Computed values

Formula; Case; Method; Remark; Shortest bond length Mo-Mo [Å]; Longest bond length Mo-Mo [Å]; Bond length Mo-As (to the adsorbate) [Å]
bare Mo(110) surface; "surface Mo atom (bonded to 10 Mo, and to As of the adsorbate; 0.1 Å above the adsorbate-free surface's top heavy atom) beside intact adsorbed AsH3, adsorbate coverage of 0.89 per nm²"; r²SCAN+rVV10; at best metastable, as a reacted form is lower; 2.72; 3.16; 2.59